First-principles data

SevenNet-l3i5 (machine-learned potential) run on AuCu2I3 (P3m1), neutral missing Cu atom (site 4 of 4), 36-atom cell, from the pure elements finished: formation energy = -0.42 eV
PBEsol run on NaAgBi2Cl8, sheet (remark: doubtful) finished: lattice constant b = 14.29 Å
PBEsol run on CsK3Ag4Ti2Te8 (Amm2) (remark: doubtful) finished: electron effective mass = 1.40 electron masses
rSCAN run on zinc-blende indium(III) nitride, (110) face, 14.3 Å film (remark: doubtful: it includes the strain energy of another functional's geometry) finished: surface energy = 1.49 J/m²
PBEsol run on InGaAlP3 (Cm), (010) surface, 7.9 Å film finished: electron affinity = 4.19 eV
LDA run on Hf2SSeTe2 (P3m1) finished: density of states within about 0.4 eV of the Fermi level = 0.207 states/eV per atom
PBEsol run on PtLiAgH2 (C2/c) (remark: doubtful: the cell and its end members may not have kept one structure) finished: energy of mixing from PtAg2H2 and PtLi2H2 in the Immm structure = -1.598 meV/atom
rev-vdW-DF2 run on SnGeSeTe (Pmc2_1), two-dimensional (2D) nanosheet, 4 layers finished: mean distance to the nearest neighbour = 2.724 Å, height between the outermost atoms = 20.03 Å, mean spacing of the layers = 5.696 Å
PBE run on Cd4Zn4STe7 (P1), neutral missing Zn atom (site 2 of 4), 32-atom cell, from the pure elements finished: formation energy = 2.05 eV
PBEsol run on GaBPAs (P3m1), neutral As on the B site, 36-atom cell finished: density of states within about 0.4 eV of the Fermi level = 0.144 states/eV per atom
LAK run on Mg9Te8S (R3m), far pair (remark: doubtful: it includes the strain energy of another functional's geometry) finished: interaction energy of the pair (negative for attraction) = -0.118 eV
PBE run on NiZnSn2 (P-3m1), Ag on the Zn site, under -2% of biaxial strain in the (0001) plane, 25% Ag finished: density of states within about 0.4 eV of the Fermi level = 0.407 states/eV per atom
PBE+D3(BJ) run on FeS (ferrous sulfide) (P4/nmm), two-dimensional (2D) nanosheet, 1 layer finished: work function = 4.79 eV
rVV10 run on PbO (P4/nmm), sheet, 1 layer finished: electron affinity = 2.25 eV
LDA run on Nb2W3Mo2 (C2/m), (100) face, 9.9 Å film finished: mean distance to the nearest neighbour = 2.659 Å, distance between the film's outermost nuclei = 8.904 Å, shortest distance between two atoms = 2.633 Å
PBEsol run on In3Ga2As5 (Imm2), (100) surface, 6.3 Å film finished: electron affinity = 4.62 eV
rev-vdW-DF2 run on B6P5As (Cm) finished: theoretical widest gap near the Fermi level = 1.247 eV, theoretical gap between filled and empty levels = 1.247 eV
LDA run on GaAlNAs (P3m1), (11-20) face, 7.0 Å film finished: electron affinity = 4.10 eV
HSE03 run on ordered SnS1.25Se0.75 (P1), P on the S site (site 5 of 5), 1 in 10 (remark: doubtful: the step to a band edge, which was taken from another method's bands, may not hold here) finished: theoretical gap between filled and empty levels = 0.000 eV
MACE-MPA-0 (machine-learned potential) run on Ni2MnGa (I4/mmm), (100) face, 5.7 Å film finished: surface energy = 1.76 J/m²
r2SCAN run on AlSb (aluminium antimonide), (110) face, 6.6 Å film finished: surface energy = 0.69 J/m²
PBE+D3(BJ) run on InP (indium(III) phosphide), neutral P on the In site, 32-atom cell finished: theoretical widest gap near the Fermi level = 0.440 eV, theoretical gap between filled and empty levels = 0.440 eV; vs observed: undoped InP (cubic (-43m), F-43m): band gap 1.35 eV
PBE+D3 run on Ga3P2Sb (P3m1) finished: density of states within about 0.4 eV of the Fermi level = 0.052 states/eV per atom
PBEsol run on Heusler TiFe2Sn (Fm-3m), neutral Sn on the Ti site, 32-atom cell finished: density of states within about 0.4 eV of the Fermi level = 0.524 states/eV per atom